## anti-ReO3 cuprous nitride, Cu-site Mn (Mn_Cu), 1 in 24
PBEsol+SOC results
remark: doubtful: the moment doesn't fit the electron count, so bands are partly filled on this k-mesh
total spin magnetic moment of the cell: 4.491 Bohr magnetons
highest spin magnetic moment among all atomic sites: 3.641 Bohr magnetons
magnitude of the largest atomic orbital magnetic moment: 0.002 Bohr magnetons

## MnB2TiO6 [R-3, no. 148], neutral Li interstitial (Li_i), 40-atom cell
r²SCAN+rVV10 results
total spin magnetic moment of the cell: 21 Bohr magnetons
highest spin magnetic moment among all atomic sites: 4.362 Bohr magnetons

## orthorhombic zinc silicon nitride [Pna21, no. 33], Zn-site Ru (Ru_Zn), 25% Ru
r2SCAN meta-GGA results
total spin magnetic moment of the cell: 2 Bohr magnetons

## BiHgNaF6 [P3, no. 143], neutral H interstitial (H_i), 27-atom cell
MGGAC results
total spin magnetic moment of the cell: 1.001 Bohr magnetons
highest spin magnetic moment among all atomic sites: 0.459 Bohr magnetons